formula & symmetry & case & method & result \\
\hline
MnNiAs & P-62m & at 6 GPa & revPBE & density of states within about 0.2 eV of the Fermi level 0.744 states/eV per atom; spin polarisation near the Fermi level -46.63 %; largest spin moment on one atom 2.513 μB \\
V2AlC MAX phase & P63/mmc & - & WC & density of states within about 0.2 eV of the Fermi level 0.564 states/eV per atom \\
MnFePdNi5 & Immm & -1.2% biaxial strain in the (010) plane & GGA-PBEsol & density of states within about 0.2 eV of the Fermi level 0.764 states/eV per atom; spin polarisation near the Fermi level -32.81 %; largest spin moment on one atom 3.144 μB; energy relative to the unstrained cell 4.124 meV/atom; mean in-plane stress, positive in tension -4.911 GPa \\
CrNbO4 & Cmmm & - & r²SCAN & density of states within about 0.2 eV of the Fermi level 0.049 states/eV per atom; spin polarisation near the Fermi level 98.55 %; largest spin moment on one atom 2.791 μB \\
HfN & Fm-3m & on the lattice of NbN & rev-vdW-DF2 & density of states within about 0.2 eV of the Fermi level 0.284 states/eV per atom; mean Fermi velocity 11.48 10⁵ m/s \\
HfPd5 & F-43m & - & optB88-vdW & density of states within about 0.2 eV of the Fermi level 0.711 states/eV per atom \\
HfZrTi2Si4 & Pm & - & PW91 & density of states within about 0.2 eV of the Fermi level 0.281 states/eV per atom \\
In2BSb3 & Imm2 & +1.2% uniaxial strain along [001] & GGA-PBE & density of states within about 0.2 eV of the Fermi level 0.069 states/eV per atom \\
Nb2CN & Imm2 & +1% biaxial strain in the (001) plane & DFT-LDA & density of states within about 0.2 eV of the Fermi level 0.533 states/eV per atom; mean Fermi velocity 3.314 10⁵ m/s \\
ZrNi4Pd & F-43m & - & r²SCAN & density of states within about 0.2 eV of the Fermi level 0.943 states/eV per atom \\
C15 ScAl2 & - & at 3 GPa & GGA-PBE & density of states within about 0.2 eV of the Fermi level 0.598 states/eV per atom \\
Hg3Ga & P6_3/mmc & - & GGA-PBEsol & density of states within about 0.2 eV of the Fermi level 0.341 states/eV per atom \\
HfWN2 & P-6m2 & on the lattice of VWN2 & GGA-PBE & density of states within about 0.2 eV of the Fermi level 0.210 states/eV per atom; mean Fermi velocity 3.135 10⁵ m/s \\
Nb2WMo & Pmm2 & +2% biaxial strain in the (001) plane & GGA-PBE & density of states within about 0.2 eV of the Fermi level 0.661 states/eV per atom; energy relative to the unstrained cell 12.30 meV/atom; mean in-plane stress, positive in tension 5.795 GPa \\
TaSTe & P-6m2 & - & DFT-LDA & density of states within about 0.2 eV of the Fermi level 1.109 states/eV per atom \\
MoNBr & Cmmm & at 6 GPa & DFT-LDA & density of states within about 0.2 eV of the Fermi level 0.723 states/eV per atom \\